DFT results

r2SCAN meta-GGA gives a (101) slab of Cu3Zr4 (I4/mmm, no. 139) (12.7 Å film) an electron work function of 3.2 eV.

r2SCAN meta-GGA predicts that a neutral missing Cl atom (VCl) in a sheet of ZrCl (36-atom cell) (remark: doubtful) has an electron work function of 4.5 eV.

DFT (PBEsol) gives the (100) surface of ScPt2Si2 (P4/nmm) (7.7 Å film) an electron work function of 4.5 eV.

r2SCAN+SOC predicts that the (110) surface of TaRh2Ga (P4/mmm) (4.1 Å film) has an electron work function of 4.5 eV.

optPBE-vdW predicts that the (100) surface of Sc2NbSi2 (P4/mbm) (13.7 Å film) has an electron work function of 3.8 eV.

r2SCAN+rVV10 gives a (110) slab of CoV8 (I4/mmm, no. 139) (12.3 Å film) an electron work function of 5.0 eV.

HSE12s predicts that a (001) slab of SnNi8As2 (P-1, no. 2) (12.0 Å film) has an electron work function of 5.0 eV.

DFT-LDA gives a (11-20) slab of CrInO2 (R-3m, no. 166) (9.0 Å film) an electron work function of 4.1 eV.